Computed values

the gas-phase reaction GeMe3(dmp) → GeMe3 + dmp (dmp: 3-dimethylaminopropyl) was studied in PBE0-D3(BJ) (remark: not checked against measurements), where its bond dissociation enthalpy (BDE) at 298 K equals 312.3 kJ mol⁻¹ and its reaction entropy change at 298 K, 1 bar equals 203 J/(mol K).
the reaction [Ga(NH₃)(H₂O)₅]³⁺ ⇌ [Ga(NH₃)(OH)(H₂O)₄]²⁺ + H⁺ in aqueous solution was studied in r²SCAN-D4/SMD//B3LYP-D4 with 12 explicit outer waters (remark: the same calculation in ωB97M-V/SMD missed its lab check; the method's mean absolute error on like measurements is 2.6 log units), where its pK_a at 25 °C equals 1.4.
Within DFT (r2SCAN), the C_N-C_N complex in Si₂N₂O (No. 36) (charge +2, C1 symmetry, atom: one of the defect's two C, with 1 C and 3 Si as neighbours) (remark: the structure may be metastable in r2SCAN) is found to have an on-site force constant along the stiffest axis (all other atoms fixed) of 42.5 eV/Å², a middle eigenvalue of the on-site force-constant matrix with all other atoms held fixed of 23.5 eV/Å² and an on-site force constant along the softest direction (all other atoms fixed) of 11.5 eV/Å².
Within r²SCAN+rVV10, the reaction [C2H3O2]* + MoOF4 → F* + [C2H3O2]MoOF3* at a full inhibitor layer of acetic acid (bound by AcOH → C2H3O2* + ½ H2; 5.6 per nm²) on TiN(100) (clean surface) (supercell area of 1.78 nm²) is found to have a Bader charge of the reacting Ti atom at the transition state of 1.94 e, a Bader charge of the reacting O atom at the transition state of -1.25 e, a Bader charge of the reacting Mo atom at the transition state of 2.79 e and a Bader charge of the reacting F atom at the transition state of -0.65 e.
Within PBE0-D3(BJ)//ωB97X-D3(BJ), the gas-phase oxidative addition RhCp + H2 → RhH2Cp (remark: the same calculation in ωB97M-V missed its lab check on transition metals' reaction enthalpies) is found to have a reaction enthalpy ΔH_r (298 K) of -114.3 kJ mol⁻¹.
Within transition-state theory on ωB97M-V//r²SCAN+rVV10 with a CCSD(T) cluster correction, the etch step (*Si)3SiCl + H2O(g) + H2O(g) → (*Si)3Si(OH) + HCl(g) + H2O(g) (H2O replacing Cl, with a second H2O as the proton's relay) on Si(111), with one Cl on each top Si atom (1.15 nm² cell) (remark: r2SCAN+rVV10 missed its lab check on barriers) is found to have a common logarithm of the elementary-step rate constant in s⁻¹ at 25 °C, referenced to the adsorbed state of -6.6, a common logarithm of the elementary-step rate constant in s⁻¹ at 250 °C, referenced to the adsorbed state of 0.5 and a common logarithm of the elementary-step rate constant in s⁻¹ at 600 °C, referenced to the adsorbed state of 4.2.
Within DFT (r2SCAN), the asymmetric Σ3 [11̄0] tilt boundary in NaCl-type HfN with (111̄) of one grain facing (1̄1̄5) of the other (remark: not checked against measurements) is found to have a separation energy of 2.83 J/m².
Within DFT (r2SCAN), an O atom (bonded to 4 In; 3.99 Å from the defect) at an O vacancy holding one H (charge +1; as H on metal; the missing O was bonded to 4 In; nearest metals In at 2.2 Å, In at 2.3 Å, In at 2.5 Å, In at 2.7 Å and Zn at 2.9 Å) in amorphous In-Zn oxide (In:Zn = 5:1) (remark: not checked against measurements; a learned potential made the glass; without the cell's charged background, about 0.2 eV higher per unit of positive charge; with the core hole its sign may differ) is found to have an initial-state contribution to the O 1s binding energy shift from the average over O atoms in the defect-free film of 0.42 eV and an initial-state O 1s core-level shift (CLS) from the same atom's binding energy in the pristine structure of 0.14 eV.
Within HSE06-D3(BJ)//r²SCAN+rVV10, the reaction O-[C4H12NSi]* + WF6 → O-WF5* + [C4H12NSi]F at a full inhibitor layer of bis(dimethylamino)dimethylsilane (bound by SiMe2(NMe2)2 + H* → SiC4H12N* + C2H7N; 1.8 per nm²), less one molecule per cell, on amorphous Al2O3 with 7.2 OH per nm² (1.11 nm² cell) (remark: not checked against measurements; one patch of a glass that a learned potential made; other bonds change too; the slab has a lower form) is found to have an E(adsorbed products) − E(separated reactants) of -1.34 eV and a ΔE, separated reactants → separated products of -0.66 eV.
Within harmonic transition-state theory on RPBE//rev-vdW-DF2, the surface dissociation step CH₃C(C)CCCH₃(ad) → 2 CH₃CC(ad) on ruthenium(101̄1) is found to have a log10 k_fwd (s⁻¹) at 200 °C of 5.0, a log10 k_fwd (s⁻¹) at 300 °C of 6.5, a log10 k_fwd (s⁻¹) at 400 °C of 7.6 and a log10 of the reverse rate constant in s⁻¹ at 300 °C, per site at unit coverages of 1.2.
Vac_Ta in TaSi₂ (No. 180) was studied in PBEsol + defect scattering theory (remark: not checked against measurements), where its average residual resistivity per at.% over crystal directions, dilute limit equals 68.2 μΩ cm per at.%.
Within CCSD(T)//ωB97X-D3(BJ), ion-pair dissociation of gaseous Al(SiH₃) into Al⁺ and SiH₃⁻ by electron impact (remark: not checked against measurements) is found to have a thermodynamic threshold (T = 0 K) of 7.02 eV.
Within DFT (r2SCAN), an O atom (bonded to 1 Ga and 3 Zn; 3.37 Å from the defect) at interstitial H (charge -1; as H on metal; nearest metals Zn at 1.6 Å, Zn at 2.7 Å, Zn at 2.8 Å, Zn at 3.0 Å and Zn at 3.2 Å) in amorphous oxide of Ga and Zn in the atomic ratio 1:5 (remark: such values missed their lab check; a learned potential made the glass; usually not the lowest form at this charge; includes a lasting rearrangement of the glass) is found to have a ¹⁷O quadrupole coupling constant (C_Q) of -2.76 MHz and a quadrupole asymmetry parameter η of 0.20.
HfO₂:(V,N) in the polar Pca2₁ phase, 6.25% cation-site V and 3.12% anion-site N (fully relaxed, one Hf₃₀V₂O₆₂N₂ special quasirandom structure (SQS), single-domain, x_1 along the long axis and x_3 along P, with P referenced to fluorite) was studied in DFT (PBEsol) (remark: not checked against measurements), where its piezoelectric tensor component d33 equals -2.3 pm/V, its piezoelectric tensor component d31 equals -8.5 pm/V, its piezoelectric tensor component d32 equals -2.7 pm/V, its piezoelectric tensor component d15 equals -8.4 pm/V, its piezoelectric tensor component d24 equals 6.3 pm/V and its effective piezoelectric coefficient d33,f of a clamped film along c equals -5.02 pm/V.
the aqueous cleavage of the Si-N bond of Si(NH2)2F-NHSiH3 (a cluster model of silicon nitride) by H3PO4 (4 further explicit waters, etchant at 1 mol/L, associative path) was studied in ωB97M-V/C-PCM//B3LYP-D4 (remark: this method missed its lab check), where its G_rel of the reactant complex (RC) at 25 °C, with the infinitely separated reactants set to zero equals 14.4 kJ mol⁻¹, its Gibbs free energy of the first transition state (Si-O bond formation) relative to the separated reactants at 25 °C equals 18.9 kJ mol⁻¹, its free energy of intermediate 1 (adduct) at 25 °C with respect to the separated reactants equals -31.6 kJ mol⁻¹, its free energy of the second transition state (2 hydrogen transfers) with respect to the isolated reactants at 25 °C equals 7.4 kJ mol⁻¹, its relative Gibbs energy of the adduct INT2 (25 °C, separated reactants as zero) equals -49.6 kJ mol⁻¹ and its Gibbs energy of the third activated complex (Si-O bond forming) minus the summed Gibbs energies of the individual reactants at 25 °C equals -30.8 kJ mol⁻¹.
Within r²SCAN+rVV10//rev-vdW-DF2, the reaction TiCl4* + AlH3* → AlH3Cl* + TiCl3* on Al-terminated Al3Ti(110) (remark: this method puts whole depositions too far uphill; may include the slab's own magnetism) is found to have a ΔE_r (each adsorbed species calculated separately) of 0.12 eV.
the N dopant at the O site of amorphous In-Zn-O with cation ratio In:Zn = 1:2 (O site originally coordinated by two Zn (1.95, 2.03 Å) and two In (2.12, 2.51 Å), Fermi level at the CBM, relative to ½N₂ and ½O₂) was studied in HISS (remark: a learned potential made the glass; not checked against measurements, and a related check on crystals missed; one site in one model; includes a lasting rearrangement of the glass), where its ΔE_f (charge +1) equals 6.00 eV.
Within HSE06 on r²SCAN geometries, an In atom (bonded to 4 O; to 5 O without the defect; 2.56 Å from the defect) at an O vacancy (charge 0; the missing O was bonded to 1 In, 1 Ga and 2 Zn; nearest metals Ga at 1.7 Å, Zn at 1.7 Å, In at 2.6 Å, Zn at 2.8 Å and Ga at 3.7 Å) in amorphous InGaZnO₄ cooled from the melt at 3 K/ps (remark: such values missed their lab check, which had only other elements; a learned potential made the glass) is found to have a C_Q(¹¹⁵In) of -285 MHz.
a free-standing (111) film of 5 cation layers cut from monoclinic (P21/c) ZrO2 (with 3 HCl taken up on each face per 49 Å² cell) was studied in r²SCAN+rVV10 (remark: not checked against measurements), where its cation sublattice layer spacing L1–L2 (L1 at the surface, both faces averaged) equals 2.836 Å and its cation sublattice layer spacing L2–L3 (L1 at the surface, both faces averaged) equals 2.834 Å.
polar orthorhombic (Pca21) ZrO₂ with Ca on 3.12% of the cation sites and compensating vacancies on 1.56% of the O sites (σ = 0, single SQS configuration, Zr₃₁CaO₆₃) was studied in r²SCAN+rVV10, where its theoretical density equals 5.904 g cm⁻³ and its effective polar-mode frequency equals 302 cm^-1.
A surface Mo atom (bonded to O and 10 Mo, and to C of the adsorbate; 1.0 Å below the adsorbate-free surface's top heavy atom; one of 2 alike) beside reacted W(CO)6 (split into C5O5W (on Mo and O) and CO (on Mo)) on O-covered Mo(110) (0.50 ML, threefold sites, 2×1) (θ = 0.89 nm⁻²) was studied in r²SCAN on r²SCAN+rVV10 geometries (remark: other products may be lower), where its net Bader charge of the molybdenum atom in the ground state equals 0.64 e and its Bader charge of Mo with the core hole (hole charge included) equals 0.19 e.
The Vac_O-Vac_O complex in hexagonal La₂O₃ (No. 164) (charge -3, spin 3/2, on the O site with 4 La at a mean 2.39 Å and the O site with 4 La at a mean 2.39 Å, about C2h symmetry, nucleus: O with 4 La at 2.33 to 2.44 Å, 4.6 Å from the atom with the most spin, mean of 4 alike) was studied in hybrid DFT (HSE06) (remark: the ground state is unsure; the sign means little, as η is near 1), where its ¹⁷O quadrupolar coupling constant C_Q equals 0.70 MHz and its η equals 0.91.
Within rev-vdW-DF2, CHCHCHCC adsorbed on Si-terminated CoSi2(111) is found to have a Bader net charge Q_ads of -2.27 e, a ΔΦ (after minus before adsorption) at one adsorbate per 1.12 nm² of -0.44 eV and a top harmonic vibrational frequency of the adsorbed species of 3056 cm^-1.
Within DFT (r2SCAN), F_O in a-Ga₂O₃ (site: O, original coordination: 3 Ga (1.82, 1.84, 1.89 Å), Fermi level: CBM, reference states: ½F₂ and ½O₂) (remark: a learned potential made the glass; not checked against measurements; one site in one model) is found to have a ΔE_f (charge +1) of 0.41 eV.
an isolated pair of neutral Cr and La atoms (lowest electronic state found, classical scattering by the repulsive part of the potential, La striking Cr at rest, by laboratory energy) was studied in scalar-relativistic r²SCAN (remark: not checked against measurements), where its elastic stopping cross section at 367 eV equals 608 eV Å², its elastic stopping cross section at 1101 eV equals 1170 eV Å², its elastic stopping cross section at 3671 eV equals 2150 eV Å² and its elastic stopping cross section at 11014 eV equals 3420 eV Å².
the aqueous cleavage of the Si-O bond of SiF3-OSi(CH3)3 (a cluster model of a silylated oxide or low-k film) by HF with H3O⁺ (with 3 extra water molecules treated explicitly, 1 mol L⁻¹ preassembled etchant, via an associative pathway) was studied in LC-ωPBE-D3(BJ)/SMD//B3LYP-D4 (remark: this method missed its lab check; the change with temperature is unreliable), where its log10 k (Eyring, per bond, k in s⁻¹, 80 °C, 1 M preassociated etchant) equals 2.4.
Within CCSD(T)//ωB97X-D3(BJ), the gas-phase dissociative electron attachment e⁻ + Se(OEt) → Se⁻ + OEt (remark: not checked against measurements; a structure keeps a stray imaginary mode) is found to have a thermodynamic threshold (T = 0 K) of 0.43 eV.
Al(CH3)3 adsorbed on the bare GaN(101̄0) surface (intact molecule, surface coverage 1.01 nm^-2) was studied in HSE06-D3//r²SCAN+rVV10 (remark: not checked against measurements; partly dissociated, with a bond stretched by over 18%; at best metastable, as a reacted form is lower in r2SCAN+rVV10), where its adsorption energy relative to half a TMA dimer in the gas phase equals -2.08 eV.
Within r²SCAN+rVV10, Ti(NMe2)4 adsorbed on Ge(100)-(2×1), with one Cl on each dimer atom (intact molecule, surface coverage 0.78 nm^-2) (remark: the gap nearly closes, so it's sensitive to the cell and method; at best metastable, as a reacted form is lower in r2SCAN+rVV10) is found to have a sum of the net atomic Bader charges over the adsorbate of 0.10 e and a vacuum level shift ΔE_vac due to adsorption of -0.40 eV.
An ordered monolayer of the alkyne C6H10 (R-C≡CH → RCC* + ½ H2, R = butyl) on clean Cu(111) single-crystal surface (3.64 × 10¹⁴ molecules/cm², 1 per cell) was studied in rev-vdW-DF2 (remark: this kind of calculation missed its lab check), where its monolayer thickness d between the uppermost atoms of the uncoated substrate and of the molecules, neglecting H equals 4.9 Å.
dissociative electron capture by gaseous IrOF₂ to give IrOF⁻ and atomic fluorine was studied in PBE0-D3(BJ)//ωB97X-D3(BJ) (remark: not checked against measurements), where its thermodynamic threshold (T = 0 K) equals 0.86 eV.
Within transition-state theory on ωB97M-V//PBE0-D3(BJ), the gas-phase reaction Hf(NEtMe)4 + NH3 → Hf(NH2)(NEtMe)3 + HNEtMe (remark: not checked against measurements; the barrier from the reactants' complex may be much higher) is found to have a log10 of the pseudo-first-order rate constant in s⁻¹ at 100 Pa of co-reactant and 200 °C of 0.5, a log10 of the pseudo-first-order rate constant in s⁻¹ at 100 Pa of co-reactant and 300 °C of 0.7 and a log10 of the pseudo-first-order rate constant in s⁻¹ at 100 Pa of co-reactant and 400 °C of 1.0.